DFT results

[r2SCAN meta-GGA] Ba2NiCuAs2 (P-6m2): Ba 5d contribution to N(EF) in states per eV per Ba atom = 0.16, Ni 3d contribution to N(EF) in states per eV per Ni atom = 1.15, Cu 3d contribution to N(EF) in states per eV per Cu atom = 0.13, As 4s contribution to N(EF) in states per eV per As atom = 0.010, As 4p contribution to N(EF) in states per eV per As atom = 0.39
[r2SCAN+rVV10] monoclinic GaSbS3 (P21/c): volume = 24.2 Å³/atom
[r2SCAN+rVV10] triclinic C17H11Cl3N2O3 (P-1): volume = 10.9 Å³/atom
[r2SCAN meta-GGA] orthorhombic CaAuGe (Imm2): Ca 3d contribution to N(EF) in states per eV per Ca atom = 0.30, Au 5d contribution to N(EF) in states per eV per Au atom = 0.038, Ge 4s contribution to N(EF) in states per eV per Ge atom = 0.019, Ge 4p contribution to N(EF) in states per eV per Ge atom = 0.15
[r2SCAN meta-GGA] tetragonal Sr2PtAuN (P4/mmm): interband contribution to ε2 at 0.5 eV = 28, interband contribution to ε2 at 0.75 eV = 20, interband contribution to ε2 at 1 eV = 11, interband contribution to ε2 at 1.25 eV = 8.5, interband contribution to ε2 at 1.5 eV = 5.8, interband contribution to ε2 at 2 eV = 3.9
[r2SCAN meta-GGA] orthorhombic CuPdO2 (Pmna): hull distance = 0.0 meV/atom, cohesive energy = 4.13 eV/atom, calculated density = 7.25 g/cm^3
[r2SCAN+U shifted to the HSE06 gap] monoclinic Na2InCrO4 (P2/m): refractive index at 589 nm normal to the ab plane = 1.85, RI at 589 nm (along a) = 1.98, refractive index nb at 589 nm = 1.98
[r2SCAN meta-GGA] Ba2Pt4AgGe3 (P-4m2): Ba 5p PDOS per atom integrated over occupied states = 6.0, occupied Ba 5p band centre relative to EF = -13.21 eV, Pt 5d PDOS per atom integrated over occupied states = 9.1, occupied Pt 5d band centre relative to EF = -3.26 eV, Ag 4d PDOS per atom integrated over occupied states = 9.8, occupied Ag 4d band centre relative to EF = -4.76 eV